formula	symmetry	system	theory	remark	result
orthorhombic ordered PdGe₀.₅Si₀.₅	Pmn2₁, no. 31	+1.5% uniaxial strain along [001]	SevenNet-0 (machine-learned potential)	-	elastic strain energy 0.702 meV atom⁻¹; applied uniaxial stress (σ > 0 for tension) 0.966 GPa
CdCl₂	-	freestanding sheet, +3% uniaxial strain in its plane, at right angles to a shortest lattice vector	GGA-PBEsol	-	elastic strain energy 2.514 meV atom⁻¹; uniaxial membrane stress (negative in compression) 0.785 N/m
orthorhombic WPdSi	Pnma, no. 62	+2% biaxial strain in the (001) plane, other dimensions held	PET-MAD-S 1.6 (machine-learned potential)	doubtful: it relaxed to a cell whose proportions differ from the given one's by over 8%	elastic strain energy 15.68 meV atom⁻¹; average in-plane normal stress (+ tensile, − compressive) 8.101 GPa
orthorhombic ordered AgCl₀.₆I₀.₄	Immm, no. 71	+3% biaxial strain in the (001) plane, other dimensions held	GFN1-xTB (tight binding)	-	elastic strain energy 16.48 meV atom⁻¹; average in-plane normal stress (+ tensile, − compressive) 3.309 GPa
C15 ZrMo₂	-	+1.6% uniaxial strain along [110], other dimensions held	PET-OMAD-S (machine-learned potential)	-	elastic strain energy 3.160 meV atom⁻¹; applied uniaxial stress (σ > 0 for tension) 3.539 GPa
BaSnP2O8	C2/m	+1.6% uniaxial strain along [001]	r2SCAN+D3(BJ)-ATM	-	elastic strain energy 1.249 meV atom⁻¹; applied uniaxial stress (σ > 0 for tension) 1.780 GPa
orthorhombic W₂Mo	Fmmm, no. 69	+0.75% uniaxial strain along [010]	PET-MAD-S 1.6 (machine-learned potential)	-	elastic strain energy 0.834 meV atom⁻¹; applied uniaxial stress (σ > 0 for tension) 2.232 GPa
SiGe	I-4m2	+3% uniaxial strain along [110]	r²SCAN	-	elastic strain energy 7.338 meV atom⁻¹; applied uniaxial stress (σ > 0 for tension) 3.684 GPa
monoclinic Sc₄N₃F₃	C2, no. 5	-1% uniaxial strain along [100]	PET-MAD-S 1.6 (machine-learned potential)	-	elastic strain energy 0.463 meV atom⁻¹; applied uniaxial stress (σ > 0 for tension) -1.120 GPa
trigonal In₅GaP₆	P3m1, no. 156	+1.5% uniaxial strain along [0001], other dimensions held	PET-OMat-S+D3(BJ) (machine-learned potential)	-	elastic strain energy 2.270 meV atom⁻¹; applied uniaxial stress (σ > 0 for tension) 1.931 GPa
Sb2Se2Te	-	sheet, +1.5% biaxial strain in its plane	GGA-PBEsol	-	elastic strain energy 3.481 meV atom⁻¹; average in-plane stress (tensile positive) 1.290 N/m
cubic perovskite CsHgF₃	-	+1% biaxial strain in the (001) plane	GGA-PBE	-	elastic strain energy 1.017 meV atom⁻¹; average in-plane normal stress (+ tensile, − compressive) 0.798 GPa
monoclinic V₂W₃C₂N₃	Pm, no. 6	-3% biaxial strain in the (001) plane	DFT-LDA	doubtful	elastic strain energy 52.76 meV atom⁻¹
Pb4Se3Te	C2/m	+1.5% biaxial strain in the (100) plane, other dimensions held	GFN1-xTB (tight binding)	-	elastic strain energy 7.397 meV atom⁻¹; average in-plane normal stress (+ tensile, − compressive) 2.861 GPa
monoclinic MgZn₆O₇	C2/m, no. 12	-2.4% uniaxial strain along [010]	rigid-ion Morse (force field)	-	elastic strain energy 4.970 meV atom⁻¹; applied uniaxial stress (σ > 0 for tension) -7.407 GPa
orthorhombic ordered Si₃.₅Ge₁.₅C₂	Imm2, no. 44	-1.2% biaxial strain in the (001) plane	GGA-PBEsol	doubtful	elastic strain energy 2.966 meV atom⁻¹
Cs2NaInCl6	Fm-3m	-0.8% biaxial strain in the (001) plane	optB88-vdW	-	elastic strain energy 0.632 meV atom⁻¹; average in-plane normal stress (+ tensile, − compressive) -0.445 GPa
tetragonal LiZnPO₄	I-4, no. 82	+2% uniaxial strain along [001]	PET-OMat-S (machine-learned potential)	-	elastic strain energy 0.583 meV atom⁻¹; applied uniaxial stress (σ > 0 for tension) 0.808 GPa
cubic Si₄GeC₃	P-43m, no. 215	+1% biaxial strain in the (001) plane	GGA-PBEsol	-	elastic strain energy 1.966 meV atom⁻¹; average in-plane normal stress (+ tensile, − compressive) 2.829 GPa
hexagonal ordered Ta₀.₅Nb₀.₅Co₂	P-6m2, no. 187	-1% biaxial strain in the (0001) plane	GGA-PBEsol	doubtful	elastic strain energy 3.584 meV atom⁻¹
monoclinic HfO₂	P2₁/c, no. 14	+1.8% shear strain between [100] and [010]	PET-OMat-S (machine-learned potential)	-	elastic strain energy 1.518 meV atom⁻¹; shear stress σs 2.328 GPa
orthorhombic ordered Mg₀.₂₅Cd₀.₇₅S	Amm2, no. 38	-1.5% uniaxial strain along [001]	PET-OMat-S (machine-learned potential)	-	elastic strain energy 0.493 meV atom⁻¹; applied uniaxial stress (σ > 0 for tension) -0.411 GPa
skutterudite IrSb₃	-	-0.8% uniaxial strain along [111]	SevenNet-0 (machine-learned potential)	-	elastic strain energy 0.272 meV atom⁻¹; applied uniaxial stress (σ > 0 for tension) -0.419 GPa
trigonal Hf₂NbO₆	P-3m1, no. 164	-3.6% uniaxial strain along [0001]	MACE-MPA-0 (machine-learned potential)	-	elastic strain energy 6.821 meV atom⁻¹; applied uniaxial stress (σ > 0 for tension) -5.582 GPa
orthorhombic TiF₂Cl₂	Cmmm, no. 65	-0.5% biaxial strain in the (010) plane	rev-vdW-DF2	-	elastic strain energy 0.836 meV atom⁻¹; average in-plane normal stress (+ tensile, − compressive) -0.839 GPa
tiemannite (HgSe)	-	-1.2% biaxial strain in the (111) plane	Stillinger-Weber (force field)	-	elastic strain energy 2.211 meV atom⁻¹; average in-plane normal stress (+ tensile, − compressive) -1.059 GPa
hexagonal Ti₃CrMo₂N₆	P-6, no. 174	-0.75% biaxial strain in the (0001) plane	SevenNet-0 (machine-learned potential)	-	elastic strain energy 1.295 meV atom⁻¹; average in-plane normal stress (+ tensile, − compressive) -2.564 GPa
rhombohedral ordered Ge₀.₇₅Si₀.₂₅O₂	R-3, no. 148	-2.4% biaxial strain in the (0001) plane	rigid-ion Morse (force field)	-	elastic strain energy 16.91 meV atom⁻¹; average in-plane normal stress (+ tensile, − compressive) -13.35 GPa
zinc-blende CdS	F-43m	-1% uniaxial strain along [111]	GGA-PBE	-	elastic strain energy 0.603 meV atom⁻¹; applied uniaxial stress (σ > 0 for tension) -0.669 GPa
Ga3Al2Sb5	R3m	+1.5% biaxial strain in the (0001) plane	GGA-PBE	-	elastic strain energy 4.147 meV atom⁻¹; average in-plane normal stress (+ tensile, − compressive) 1.482 GPa
hexagonal MoN	P6₃/mmc, no. 194	+1% biaxial strain in the (0001) plane	MACE-MPA-0 (machine-learned potential)	-	elastic strain energy 4.777 meV atom⁻¹; average in-plane normal stress (+ tensile, − compressive) 7.500 GPa
monoclinic AuTeI	P2₁/c, no. 14	-1.5% biaxial strain in the (010) plane	DFT-LDA	doubtful: it includes the strain energy of another functional's geometry	elastic strain energy -1.479 meV atom⁻¹